{"compound": "monoclinic hafnium dioxide", "system": "hydrogen–tin complex (H(i)–Sn(Hf)), charge 0, spin 1/2, about C1 symmetry, nucleus: O with 1 H at 0.97 Å, 2 Hf at 2.14 to 2.24 Å and 1 Sn at 2.29 Å, 2.29 Å from the atom with the most spin", "method": "r2SCAN on HSE06 geometries", "remark": "this charge is never the stable one", "electric quadrupole interaction constant eQV_zz/h of O-17 [MHz]": -6.48, "atomic spin population (Voronoi partitioning) [electrons]": 0.061}
{"compound": "α-quartz silicon dioxide", "space_group": "P3_221", "system": "interstitial copper atom (Cu(i)), charge +2, spin 1/2, about C1 symmetry, nucleus: O with 2 Si at 1.68 to 1.69 Å and 1 Cu at 1.89 Å, 1.89 Å from the atom with the most spin, mean of 2 alike", "method": "r2SCAN on HSE06 geometries", "electric quadrupole interaction constant eQV_zz/h of O-17 [MHz]": 5.39, "atomic spin population (Voronoi partitioning) [electrons]": 0.069}